perovskite cell of 4 SrTiO3 units with co-substitution of 1 Sr by La and 1 Ti by Al, lowest arrangement found, (111) film at 0% biaxial strain, space group P1, pseudocubic axes a ≤ b ≤ c, single domain at 0 K and fixed strain by DFT-LDA (remark: the same calculation in r2SCAN+rVV10 missed its lab check; functionals disagree on how polar it is; for one orientation of the dopants; the cell is polar, so this may be a frozen ferroelectric's response; r2SCAN+rVV10 missed a lab check of how strain shifts anatase's soft mode; omits the quantum motion that keeps real SrTiO3 non-polar) -> induced OOP polarization at 1 MV/cm (dielectrically softer sense) 9.14 μC cm⁻², capacitive energy density at 1 MV/cm (E ⊥ film plane, softer bias direction) 4.48 J/cm³
rutile cell of 8 TiO2 formula units with 2 Ti replaced with Sc and 1 O atom removed, pseudomorphic (101) film on SnO2, lowest-energy arrangement identified, space group P1, parent rutile axes, single-domain constant-strain response at 0 K by DFT (PBEsol) (remark: the same calculation in r2SCAN+rVV10 missed its lab check; r2SCAN+rVV10 missed a lab check of how strain shifts anatase's soft mode; undoped rutile TiO2 comes out much too soft) -> induced OOP polarization at 1 MV/cm (dielectrically softer sense) 3.77 μC cm⁻², capacitive energy density at 1 MV/cm (E ⊥ film plane, softer bias direction) 1.87 J/cm³
rutile TiO2 with 2 Al for Ti and 1 O vacancy in 8 formula units, lowest arrangement found, (001) film clamped to the lattice of RuO2, space group Cm, the ideal rutile cell's axes a ≤ b, single domain at 0 K and fixed strain by DFT (PBEsol) (remark: the same calculation in r2SCAN+rVV10 missed its lab check; r2SCAN+rVV10 missed a lab check of how strain shifts anatase's soft mode; undoped rutile TiO2 comes out much too soft) -> induced OOP polarization at 1 MV/cm (dielectrically softer sense) 6.58 μC cm⁻², capacitive energy density at 1 MV/cm (E ⊥ film plane, softer bias direction) 3.30 J/cm³
rutile-structured TiO2, coherent (101) epitaxy on WO2, film symmetry P1, undistorted rutile basis, one domain at 0 K with the strain frozen by DFT-LDA (remark: the same calculation in r2SCAN+rVV10 missed its lab check; r2SCAN+rVV10 missed a lab check of how strain shifts anatase's soft mode; undoped rutile TiO2 comes out much too soft) -> induced OOP polarization at 1 MV/cm (dielectrically softer sense) 10.00 μC cm⁻², capacitive energy density at 1 MV/cm (E ⊥ film plane, softer bias direction) 5.03 J/cm³
TiO2:Al,F (rutile, 1 Al_Ti + 1 F_O in 8 f.u.), lowest-energy config. found, (110) film strained to match SnO2, s.g. P1, ideal rutile axes a ≤ b, monodomain, 0 K, const. strain by DFT (PBEsol) (remark: the same calculation in r2SCAN+rVV10 missed its lab check; the cell is polar, so this may be a frozen ferroelectric's response; r2SCAN+rVV10 missed a lab check of how strain shifts anatase's soft mode; undoped rutile TiO2 comes out much too soft) -> induced OOP polarization at 1 MV/cm (dielectrically softer sense) 3.51 μC cm⁻², capacitive energy density at 1 MV/cm (E ⊥ film plane, softer bias direction) 1.79 J/cm³
perovskite-phase BaTiO3, (111) film clamped to the lattice of SrRuO3, space group R3m, pseudocubic axes a ≤ b ≤ c, single domain at 0 K and fixed strain by DFT (PBEsol) (remark: the same calculation in r2SCAN+rVV10 missed its lab check; the cell is polar, so this may be a frozen ferroelectric's response; r2SCAN+rVV10 missed a lab check of how strain shifts anatase's soft mode) -> induced OOP polarization at 1 MV/cm (dielectrically softer sense) 6.61 μC cm⁻², capacitive energy density at 1 MV/cm (E ⊥ film plane, softer bias direction) 3.60 J/cm³
perovskite-phase SrTiO3, (110) film at +1% biaxial strain, space group Cc, pseudocubic axes a ≤ b, single domain at 0 K and fixed strain by DFT (PBEsol) (remark: the same calculation in r2SCAN+rVV10 missed its lab check; seems to include a switch that may be irreversible; the cell is polar, so this may be a frozen ferroelectric's response; r2SCAN+rVV10 missed a lab check of how strain shifts anatase's soft mode; omits the quantum motion that keeps real SrTiO3 non-polar) -> induced OOP polarization at 1 MV/cm (dielectrically softer sense) 39.94 μC cm⁻², capacitive energy density at 1 MV/cm (E ⊥ film plane, softer bias direction) 5.21 J/cm³
perovskite-phase BaTiO3, (111) epilayer, in-plane strain -2%, space group R3m, pseudocubic a ≤ b ≤ c, monodomain, strain clamped, T = 0 K by r2SCAN+rVV10 with PBEsol's Born charges and ε∞ (remark: this method missed its lab check; the cell is polar, so this may be a frozen ferroelectric's response; r2SCAN+rVV10 missed a lab check of how strain shifts anatase's soft mode) -> induced OOP polarization at 1 MV/cm (dielectrically softer sense) 4.39 μC cm⁻², capacitive energy density at 1 MV/cm (E ⊥ film plane, softer bias direction) 2.31 J/cm³